{"formula": "TiCl4/GaAs(110), clean surface", "case": "intact molecule, surface coverage 0.74 nm^-2", "xc": "RPA@PBEsol//r2SCAN+rVV10", "remark": "not checked against measurements", "adsorption energy (negative if bound) [eV]": -1.00}
{"formula": "bare Ru(0001)", "case": "reaction Ta(NMe2)5 → Ta(NMe2)4* + NMe2* (Ta(NMe2)5 = pentakis(dimethylamido)tantalum) at a full inhibitor layer of aniline (bound by aniline → C6H6N* + ½ H2; 1.9 per nm²), less one molecule per cell,, 1.57 nm² cell", "xc": "r2SCAN+rVV10", "remark": "not checked against measurements", "reaction energy (from the separated reactants to the adsorbed products) [eV]": -1.84}
{"formula": "O vacancy near the SiO2/strained-Si0.75Ge0.25(001) interface, strain set by Si", "case": "0.9 Å into the Si0.75Ge0.25 from interface 1, total charge 0, reaction: Si-Si + HF → Si-F + H-Si", "xc": "HISS + transition-state theory with a kT/h prefactor", "remark": "one path at one site in one model; not checked against measurements", "log10 of the zero-point-corrected reverse rate per second (at 125 °C)": -20.7, "log10 of the zero-point-corrected reverse rate per second (at 400 °C)": -6.7}
{"formula": "amorphous In-Ga oxide (In:Ga = 3:1)", "case": "O atom (bonded to 1 In and 2 Ga; 2.99 Å from the defect) at an O vacancy (charge 0; the missing O was bonded to 2 In and 1 Ga; nearest metals Ga at 1.6 Å, In at 2.0 Å, In at 2.6 Å, In at 2.9 Å and In at 3.7 Å)", "xc": "HSE06 on r2SCAN geometries", "remark": "such values missed their lab check; a learned potential made the glass", "quadrupole coupling C_Q of ¹⁷O [MHz]": 5.01}
{"formula": "gas-phase dissociation SeH(SMe) → Se(SMe) + H", "xc": "ωB97M-V//ωB97X-D3(BJ)", "remark": "not checked against measurements", "bond dissociation energy at 0 K [eV]": 2.76}
{"formula": "the reaction CCCHCHCC* → CCHCHCC* + C* on Mo(111)", "xc": "harmonic transition-state theory on RPBE//rev-vdW-DF2", "log10 of the forward rate constant in s⁻¹ (200 °C)": 1.8, "log10 of the forward rate constant in s⁻¹ (300 °C)": 3.8, "log10 of the forward rate constant in s⁻¹ (400 °C)": 5.2, "log10 of the backward rate constant in s⁻¹ (300 °C, per site at unit coverages)": 8.9}
{"formula": "elementary step C2H2* → CHC* + H* on the Si-terminated (011) surface of IrSi (axes b < a < c)", "xc": "harmonic transition-state theory on r2SCAN+rVV10//rev-vdW-DF2", "remark": "the same calculation in rev-vdW-DF2 missed its lab check on barriers", "log10 of the forward rate constant in s⁻¹ (200 °C)": -0.6, "log10 of the forward rate constant in s⁻¹ (300 °C)": 1.9, "log10 of the forward rate constant in s⁻¹ (400 °C)": 3.7, "log10 of the backward rate constant in s⁻¹ (300 °C, per site at unit coverages)": 4.5, "log10 of the reaction probability per collision from the gas (300 °C)": 0.0}
{"formula": "reaction iPr-amd* + HI* → HiPr-amd* + I* on Cu(111)", "case": "HiPr-amd: N,N'-diisopropylacetamidine, iPr-amd: N,N'-diisopropylacetamidinate", "xc": "rev-vdW-DF2", "remark": "this method missed its lab check; probably too high; no saddle, as the path falls straight to the products; the top lies below the separated reactants or products", "energy of the proposed path's top above the separately adsorbed reactants [eV]": -0.01}
{"formula": "regular indium-oxygen bond near the interface of amorphous Al2O3 on amorphous InGaZnO4", "case": "2.0 Å into the amorphous InGaZnO4 from interface 1, total charge 0, reaction: among the atoms of In-O + HF, a step that breaks In-O, In-O, In-O, In-O, Zn-O, O-Al and O-H and forms In-O, In-O, In-F, In-O, O-Al, O-Al and O-H", "xc": "RPBE", "remark": "one path at one site in one model; not checked against measurements", "energy of the initial state relative to the neutral site alone and HF in the gas [eV]": -0.12, "energy of the final state relative to the neutral site alone and HF in the gas [eV]": -0.41}
{"formula": "H-decorated O vacancy near the interface of amorphous HfO2 on amorphous InGa3Zn2O8", "case": "in the amorphous InGa3Zn2O8, 2.5 Å away from interface 1", "xc": "r²SCAN", "remark": "one site in one model; the passivant doesn't stay bonded at the defect; this method missed its lab check", "O-H bond length (charge state +3) [Å]": 0.982, "harmonic O-H stretch wavenumber (charge state +3) [cm-1]": 3397, "anharmonic O-H stretch wavenumber (charge state +3) [cm-1]": 3126, "harmonic O-D stretch wavenumber (charge state +3) [cm-1]": 2473, "anharmonic O-D stretch wavenumber (charge state +3) [cm-1]": 2331}
{"formula": "bare rutile-phase TiO2(110) slab", "case": "etch step F2(g) → F (on 1 O) + F (on 1 Ti) (F2 breaking its F-F bond), A = 1.15 nm² per surface cell", "xc": "transition-state theory on RPBE//r2SCAN+rVV10", "remark": "not checked against measurements; a barrierless path may exist; sensitive to the slab's thickness", "log10 of the rate of crossing the barrier in s⁻¹ (from the gas at 1 Torr, per free site, 25 °C)": -1.7, "log10 of the rate of crossing the barrier in s⁻¹ (from the gas at 1 Torr, per free site, 250 °C)": 0.3, "log10 of the rate of crossing the barrier in s⁻¹ (from the gas at 1 Torr, per free site, 600 °C)": 1.6}
{"formula": "low-density a-InGaZnO4 (ρ = 4.75 g/cm³)", "case": "O atom (bonded to 2 In and 1 Zn; 2.41 Å from the defect) at an O vacancy holding one H (charge -1; as H on metal; the missing O was bonded to 3 In; nearest metals In at 2.0 Å, In at 2.6 Å, In at 2.9 Å, Zn at 3.1 Å and In at 3.6 Å)", "xc": "r²SCAN", "remark": "not checked against measurements; a learned potential made the glass; metals trap two of the electrons, and in HSE06 such forms are almost never as stable as charge +1; without the cell's charged background, about 0.2 eV higher per unit of positive charge; with the core hole its sign may differ", "initial-state O 1s binding-energy shift (relative to its element's mean in the defect-free film) [eV]": 0.04, "initial-state O 1s binding-energy shift (relative to the same atom without the defect) [eV]": 0.56}
{"formula": "reaction Cu(acac)2* → Cu(CH3C(O)CHC(CH2)O)(acac)* + H* on Al-terminated θ-CuAl2(001) precovered with 3.8 CH3 per nm²", "case": "1.83 nm² cell, acac: acetylacetonate", "xc": "optB88-vdW//rev-vdW-DF2", "remark": "the same calculation in rev-vdW-DF2 missed its lab check on clean surfaces' barriers; the surface itself rearranges; it may split as it lands; the search may have missed a lower arrangement of the layer", "activation barrier from the adsorbed reactant [eV]": 0.95}
{"formula": "gaseous Sn(NH2)⁻", "case": "triplet, anion of: amidotin", "xc": "ωB97X-D3(BJ)", "Sn-N distance [Å]": 2.152}
{"formula": "clean (-111)-oriented monoclinic ZrO2 surface", "case": "C atom (bonded to 3 F and C; one of 2 alike) of intact adsorbed hexafluoroacetylacetone (enol), adsorbed at an areal density of 0.75/nm²", "xc": "r2SCAN ΔSCF on r2SCAN+rVV10 geometries", "remark": "not checked against measurements; at best metastable, as a reacted form is lower", "core-level C 1s binding-energy shift (relative to C bonded to 3 F and C in gaseous Hhfac, 1.34, 1.34, 1.34 and 1.52 Å from its heavy neighbours) [eV]": -1.83, "initial-state part of the C 1s shift (relative to C bonded to 3 F and C in gaseous Hhfac, 1.34, 1.34, 1.34 and 1.52 Å from its heavy neighbours) [eV]": -0.65, "final-state (screening) part of the C 1s shift (relative to C bonded to 3 F and C in gaseous Hhfac, 1.34, 1.34, 1.34 and 1.52 Å from its heavy neighbours) [eV]": -1.18}
{"formula": "RhH(PF3)* → RhH* + PF3* on Al/Rh-terminated RhAl(110)", "xc": "optB88-vdW//rev-vdW-DF2", "remark": "this method puts whole depositions too far uphill", "reaction energy (each species adsorbed separately) [eV]": 0.31}
{"formula": "intermediate of the gas-phase ligand exchange Al(CH3CH(CH3)O)(CH3)2 + Zn(C2H5)2 → Al(C2H5)(CH3)2 + Zn(CH3CH(CH3)O)(C2H5)", "case": "singlet, both breaking and forming bonds present", "xc": "ωB97X-D3(BJ)", "Al-O distance (bond that the reaction breaks) [Å]": 1.82, "Al-O Mayer bond order (bond that the reaction breaks)": 0.57, "Zn-C distance (bond that the reaction breaks) [Å]": 2.18, "Zn-C Mayer bond order (bond that the reaction breaks)": 0.50, "Al-C distance (bond that the reaction forms) [Å]": 2.14, "Al-C Mayer bond order (bond that the reaction forms)": 0.57}
{"formula": "theta-Al2O3 (100) slab model (space group C2/m, 6 cation layers, no substrate)", "case": "Miller indices referred to a 11.8 × 2.9 × 5.6 Å cell, clean surface", "xc": "one-shot HSE06 on r2SCAN+rVV10 orbitals and geometries", "remark": "not checked against measurements; the k-mesh can miss a band edge", "ionisation energy (mean of both faces) [eV]": 7.97, "electron affinity (mean of both faces) [eV]": 1.81, "calculated band gap (counting any surface states) [eV]": 6.2}
{"formula": "β-gallium oxide", "case": "Sn hopping between interstitial positions, path: the lowest for long-range travel along one line, charge +2", "xc": "r²SCAN", "remark": "a rival form or path lies close; not checked against measurements", "migration volume (positive if pressure raises the barrier) [Å³]": 1.8, "slope of the migration barrier with tensile biaxial strain in the (001) plane [meV/%]": 99, "slope of the migration barrier with tensile strain under uniaxial stress along [100] [meV/%]": -51}
{"formula": "tetragonal-phase (P4mm) BaTiO3(001) with LaO-terminated LaNiO3(001) top and bottom contacts shorted together", "case": "17-cation-layer film, TiO2 termination, LaNiO3 (cubic perovskite) strained to the film lattice, abrupt monodomain model", "xc": "LDA on r2SCAN+rVV10 geometries", "remark": "not checked against measurements; carriers spilled into the film in r2SCAN+rVV10, so barriers and fields reflect a pinned band edge, not the interface", "out-of-plane electric field in the film (negative if it opposes the polarization) [MV/cm]": -2.7}
{"formula": "tetragonal tantalum trialuminide", "sg": "I4/mmm, no. 139", "case": "V(Al) center, site with mult. 2, site symm. 4/mmm, Al3Ti-type (D0_22) structure", "xc": "RPBE + dilute-defect thermodynamics", "remark": "the same calculation in r2SCAN missed its lab check on diffusion in compounds", "effective (Arrhenius) formation energy at 300 °C (stoichiometric crystal) [eV]": 1.34, "effective (Arrhenius) formation energy at 300 °C (0.2 at.% excess Al) [eV]": 1.73, "effective (Arrhenius) formation energy at 300 °C (0.2 at.% excess Ta) [eV]": 1.05}
{"formula": "(Y,Ge):ZrO2, tetragonal P42/nmc, 12.5% Y plus 6.25% Ge cation-site substitution with compensating vacancies on 3.12% of O sites", "case": "zero pressure, one Zr26Y4Ge2O62 SQS", "xc": "HSE", "remark": "not checked against measurements; the tetragonal cell is distorted, and is tetragonal only on average", "calculated band gap (counting any defect levels) [eV]": 5.6}
{"formula": "clean (010) face of orthorhombic NiSi (Pnma, shortest axis b)", "case": "surface Si atom (bonded to 4 Ni, and to O of the adsorbate; 0.1 Å above the adsorbate-free surface's top heavy atom) beside adsorbed atomic O, adsorbed at an areal density of 0.89/nm²", "xc": "RPBE ΔSCF on r2SCAN+rVV10 geometries", "remark": "its lab check passed, but had no case like this; the thin slab distorts; the surface is metastable, as it has a lower form; a bond of the surface opens", "core-level Si 2p3/2 binding energy (from the Fermi level, calibrated to one measured line) [eV]": 99.84, "core-level Si 2p3/2 binding-energy shift (relative to the substrate's own line) [eV]": 0.16}
{"formula": "the reactant complex of the gas-phase ligand exchange Al(CH3CH(CH3)O)(CH3)2 + AlH3 → AlH(CH3)2 + AlH2(CH3CH(CH3)O)", "case": "singlet", "xc": "PW6B95-D3(BJ)//ωB97X-D3(BJ)", "remark": "not checked against measurements", "enthalpy at 298 K relative to the separated reactants [kJ/mol]": -112.5}
{"formula": "monoclinic β-Ga2O3 (C2/m) with 4.17% of the Ga atoms replaced by Ti (1.6×10²¹ cm⁻³)", "case": "periodically repeated neutral dopants, site with 6 O neighbors and point symmetry m, r2SCAN lattice constants of the pristine host, no SOC", "xc": "LAK on r2SCAN geometries", "remark": "not checked against measurements; dopant states pin the Fermi level, so the carrier count is an estimate", "shift on doping of the lowest level into which the conduction band edge splits (majority spin) [eV]": 0.103, "spectral weight of the lowest level into which the conduction band edge splits (majority spin) [%]": 81, "shift on doping of the second-lowest level into which the conduction band edge splits (majority spin) [eV]": 0.224, "spectral weight of the second-lowest level into which the conduction band edge splits (majority spin) [%]": 16}
{"formula": "amorphous SiO2 with 4.1 OH per nm²", "case": "band of the torsion of OH bonded to Si (the lower in wavenumber of 2 such; one mode per cell) at the reacting site after the step O-H* + SiMe3(NMe2) → O-SiMe2(NMe2)* + CH4, 1.5 nm² cell", "xc": "r2SCAN+rVV10", "remark": "such values missed their lab check in r2SCAN+rVV10; one small patch, and a learned potential made the glass; noisy force constants; the product may have lower forms", "harmonic wavenumber [cm-1]": 808}
{"formula": "Cu2O(100) surface bearing 5.6 bridging OH groups per nm², representing the native oxide of copper", "case": "reaction C4H12NOSi* + H* → C4H13NOSi at a full inhibitor layer of bis(dimethylamino)dimethylsilane (bound by SiMe2(NMe2)2 + H* → SiC4H12N* + C2H7N; 1.4 per nm²), slab cell with a surface area of 1.43 nm²", "xc": "rev-vdW-DF2//r2SCAN+rVV10", "remark": "r2SCAN+rVV10 missed its lab check on layers' densities and losses; its electronic state is in doubt", "reaction energy (to the separated products) [eV]": 3.21, "desorption energy of the gaseous product [eV]": 1.36}
{"formula": "Lu/Ta co-doped tetragonal HfO2 (P42/nmc) with 3.12% Lu and 3.12% Ta on the cation sites", "case": "zero pressure, one Hf30LuTaO64 SQS", "xc": "DFT-LDA", "remark": "not checked against measurements", "shortest edge of the pseudocubic cell [Å]": 5.005, "middle edge of the pseudocubic cell [Å]": 5.009, "longest edge of the pseudocubic cell [Å]": 5.105}
{"formula": "acetic acid adsorbed on amorphous Si3N4 with 4.3 NH2 and 4.3 NH per nm²", "case": "intact molecule, surface coverage 0.86 nm^-2", "xc": "ωB97M-V//r2SCAN+rVV10", "remark": "not checked against measurements; one small patch, and a learned potential made the glass; the surface is metastable, as it has a lower form", "adsorption energy (negative if bound) [eV]": -0.95}
{"formula": "amorphous oxide with a metal composition of In:Ga:Zn = 2:1:2", "case": "O atom (bonded to 2 In and 2 Zn; 3.56 Å from the defect) at an O vacancy holding two H (charge 0; as two H on metals; the missing O was bonded to 2 In, 1 Ga and 1 Zn; nearest metals Zn at 1.9 Å, In at 2.2 Å, Ga at 2.3 Å, In at 2.6 Å and Zn at 3.1 Å)", "xc": "HSE06 on r2SCAN geometries", "remark": "such values missed their lab check; a learned potential made the glass; includes a lasting rearrangement of the glass", "quadrupole coupling C_Q of ¹⁷O [MHz]": -1.08}
{"formula": "Si0.5Ge0.5(100)-(2×1), with one F on each dimer atom", "case": "etch step (*Si)SiF3 + *Ge-F → *Si + *Ge + SiF4(g) (SiF4 leaving, with a neighbour's F; once the site has reacted with 2 F2), at a site where one Si atom starts bonded to F at 1.56, F at 1.59, F at 1.60, Si at 2.34 Å, 1.22 nm² cell", "xc": "HSE06-D3(BJ)//r2SCAN+rVV10", "remark": "r2SCAN+rVV10 missed its lab check on barriers; one random arrangement of the alloy", "activation barrier [eV]": 0.76, "reverse barrier (from an intermediate) [eV]": 1.14}
{"formula": "clean Al(111) surface after uptake of 4.8 Br atoms/nm²", "case": "reaction Br(g) → Br(surface), A = 0.83 nm² per surface cell", "xc": "r2SCAN+rVV10", "remark": "this method missed its lab check; a rebuilt layer, which a real surface needn't reach", "mean reaction energy (from zero up to this coverage) [eV]": -3.06}